With DFT-r2SCAN, we obtain for Lu$_3$BC$_3$ (Cmcm, No. 63) (r2SCAN structure, axes a < b < c) a ballistic conductance per area (across the (111) plane) of 0.140 ×10¹⁵ S/m².
With DFT-PBEsol, we obtain for rhombohedral nickel carbide (r2SCAN structure) a ballistic conductance per area (across the (0001) plane) of 0.749 ×10¹⁵ S/m², a ballistic conductance per area (across the (10-10) plane) of 0.670 ×10¹⁵ S/m², a ballistic conductance per area (across the (11-20) plane) of 0.667 ×10¹⁵ S/m² and a ballistic conductance per area (across the (10-11) plane) of 0.702 ×10¹⁵ S/m².
Calculations on tungsten digermanide (WGe$_2$) (Pnma, No. 62) (r2SCAN structure, axes b < a < c) with DFT-r2SCAN yield a ballistic conductance per area (across the (111) plane) of 0.113 ×10¹⁵ S/m².
With DFT-PBEsol, we obtain for Y3ReB7 (Cmcm) (r2SCAN structure, axes a < c < b) a ballistic conductance per area (across the (111) plane) of 0.233 ×10¹⁵ S/m².
With RPBE, we obtain for HfNi2Si2 (I4/mmm) (remark: not checked against measurements) a ballistic conductance per area (across the (001) plane) of 0.884 ×10¹⁵ S/m², a ballistic conductance per area (across the (100) plane) of 0.671 ×10¹⁵ S/m², a ballistic conductance per area (across the (110) plane) of 0.643 ×10¹⁵ S/m², a ballistic conductance per area (across the (101) plane) of 0.717 ×10¹⁵ S/m², a ballistic conductance per area (across the (111) plane) of 0.655 ×10¹⁵ S/m² and a ballistic conductance per area (mean over all planes) of 0.747 ×10¹⁵ S/m².
Calculations on SnAuCa (Imm2, No. 44) (r2SCAN structure, axes a < b < c) with LAK yield a ballistic conductance per area (across the (001) plane) of 0.205 ×10¹⁵ S/m², a ballistic conductance per area (across the (100) plane) of 0.246 ×10¹⁵ S/m², a ballistic conductance per area (across the (010) plane) of 0.358 ×10¹⁵ S/m², a ballistic conductance per area (across the (110) plane) of 0.293 ×10¹⁵ S/m², a ballistic conductance per area (across the (101) plane) of 0.232 ×10¹⁵ S/m² and a ballistic conductance per area (across the (011) plane) of 0.317 ×10¹⁵ S/m².
With DFT-PBEsol, we obtain for Ga$_9$Pt$_2$Y$_3$ (Immm, No. 71) (r2SCAN structure, axes a < b < c) a ballistic conductance per area (across the (111) plane) of 0.414 ×10¹⁵ S/m².
Calculations on beta-palladium hydride (r2SCAN structure) with DFT-r2SCAN (remark: the lattice has imaginary phonons at 295 K in one or more functionals) yield a ballistic conductance per area (across the (001) plane) of 0.839 ×10¹⁵ S/m², a ballistic conductance per area (across the (110) plane) of 0.844 ×10¹⁵ S/m² and a ballistic conductance per area (across the (111) plane) of 0.824 ×10¹⁵ S/m².